First-principles data

Crystal & Symmetry & Case & Method & Result \\
\hline
BeZnS2 & R3m & - & DFT (PBEsol) & static relative permittivity 8.3 \\
As$_{2}$Se$_{3}$ & - & isolated sheet, +1.2% uniaxial strain along a shortest lattice vector & HSE06+D3(BJ) & calculated lowest direct bandgap 1.297 eV \\
Li$_{2}$VTe$_{2}$ & P-4m2 & on the lattice of Li2VSe2 & DFT (PBEsol) & DOS within ~0.2 eV of E$_{F}$ 0.504 states/eV per atom; spin polarisation of the electronic states near the Fermi level 93.76 %; highest spin magnetic moment among all atomic sites 2.369 μ_B \\
ordered W$_{0.5}$Mo$_{0.5}$SSe & - & isolated sheet, +0.75% biaxial strain in its plane & revTPSS & electron affinity (EA) 4.14 eV \\
CaPbS$_{2}$ & R-3m & - & rSCAN & calculated band gap 2.13 eV \\
Rb$_{4}$SeS$_{4}$ & P-43m & +1.5% shear strain between [110] and [001] & HSE06@PBE & calculated lowest direct bandgap 1.871 eV \\
GeZnSSe & P-6m2 & at 6 GPa & rev-vdW-DF2 & lattice parameter along the a axis 3.695 Å; c lattice constant 15.21 Å; volumetric mass density 4.599 g/cm^3; average nearest-neighbor distance 2.377 Å; shortest Zn–neighbor distance in the first coordination shell 2.197 Å; maximum first-shell bond length around zinc 2.197 Å \\
La$_{3}$Au$_{3}$As$_{4}$ & I-43d & - & MACE-MPA-0 (machine-learned potential) & VRH shear modulus G 24.42 GPa; Hill-averaged Young's modulus 65.81 GPa; C$_{11}$ 107.5 GPa; C$_{12}$ 54.11 GPa; C$_{44}$ 23.02 GPa; Voigt-Reuss-Hill Poisson ratio ν$_{VRH}$ 0.347 \\